Simulation summary

Task: estimate the MACE-MPA-0 (machine-learned potential) result for Zn7SSe6 in Imm2, #44.
Answer: ΔEf -0.7 eV atom⁻¹

Q: What does PET-OMat-S (machine-learned potential) give for Zr3Sn3N8 in R3, #146?
A: The ΔEf is -0.6 eV atom⁻¹.

Task: estimate the LDA result for Pb2TiHfO6 in Pmm2, #25 ((001) in-plane biaxial strain of -3%).
Answer: volume 13 Å3/atom

Q: What does LDA give for 33R-silicon carbide (under uniaxial strain of -2% in the [1-100] direction)?
A: The me* is 0.48 m0.
As measured, unstrained SiC (α, P63mc) has an electron mass of 0.6 m_e (averaged effective mass).

Q: What does PBE+D3(BJ) give for CdZnAsCl in P3m1?
A: The ΔEf is -0.4 eV atom⁻¹.

Task: estimate the PET-OMat-S (machine-learned potential) result for ordered Mg0.5Zn0.5Te in P3m1, #156.
Answer: ΔEf -0.7 eV atom⁻¹

Q: What does PET-MAD-S 1.6+D3(BJ) (machine-learned potential) give for ZrPtS4 in P2/m (+3% uniaxial strain along [010], other dimensions held)?
A: The strain energy per atom is 9.015 meV per atom and the σ_uniaxial (tensile > 0) is 4.558 GPa.

Q: What does GFN1-xTB (tight binding) give for TiO2 in Fd-3m (remark: doubtful)?
A: The directional harmonic mean hole mass ⟨1/mh*⟩⁻¹ is 2.283 m0.
When TiO2 (anatase, I41/amd) is measured, the hole mass is 0.8 m_e (298 K).

Q: What does GGA-PBE give for rock-salt ZrN in Fm-3m?
A: The density of states N(E) averaged over approximately EF ± 0.2 eV is 0.340 states/eV per atom and the average Fermi velocity is 10.06 10⁵ m/s.

Task: estimate the GGA-PBEsol result for ordered FeAs0.5Sb0.5 in Amm2, #38.
Answer: ΔEf -0.1 eV atom⁻¹

Q: What does GGA-PBE give for Ti2PbSnO6 in R-3?
A: The ΔEf is -2.2 eV atom⁻¹.

Q: What does GGA-PBE give for a sheet of SnGeS2Se2?
A: The calculated min. direct gap is 0.480 eV.